DFT results

crystal	system	functional	remark	result
conversion of adsorbed CH2CHCC and adsorbed oxygen into adsorbed CHCHCC and adsorbed OH on Rh(100)	-	rev-vdW-DF2	this method missed its lab check	activation barrier with respect to the separately adsorbed reactants 1.34 eV
freestanding 2H-phase MoS2 monolayer with one Mo atom replaced by W under 2% in-plane biaxial tension	-	HSE06 hybrid DFT	not checked against measurements	formation energy for q = 0, chemical potentials from bcc W and bcc Mo 0.14 eV
the reaction WO2Cl2* → WOCl2* + O* on Si-terminated tetragonal WSi2(112) precovered with 18.5 W per nm²	1.24 nm² cell	rev-vdW-DF2	this method missed its lab check on clean surfaces' barriers; the surface itself rearranges; an adsorbed state may be short-lived; it may split as it lands; the barrier may be too high, as the path starts above the reactants' lowest state; the layer is metastable; only an estimate, as no saddle converged; further bonds break past the saddle	forward barrier Ea,fwd, referenced to the adsorbed reactant 1.18 eV
HfO2/SiO2 on Si0.75Ge0.25(001) strained to Si	added O atom (bonded to 1 H at 0.96 Å and 1 Si at 1.64 Å with an angle of 119°; 0.4 Å into the amorphous SiO2 from the Si0.75Ge0.25/SiO2 interface at the channel's upper face) at a Si dangling bond (backed by one Ge, one O and one Si) with added OH (charge 0; 0.2 Å into the amorphous SiO2 from the Si0.75Ge0.25/SiO2 interface at the channel's upper face) in a stack	PBEsol ΔSCF on HSE06 geometries	atoms' shifts narrowly missed their lab check; one small model of the interface; the alloy is an ordered stand-in	O 1s XPS peak shift on the binding-energy scale, measured from the mean position inside the defect-free amorphous SiO2 covering the top of the channel -0.58 eV; initial-state effect on the O 1s core-level shift relative to the mean O 1s line of pristine amorphous SiO2 on the channel's upper face -0.18 eV; final-state (core-hole screening) term of the O 1s binding-energy shift relative to the average line in the amorphous SiO2 on the channel's top face without the defect -0.40 eV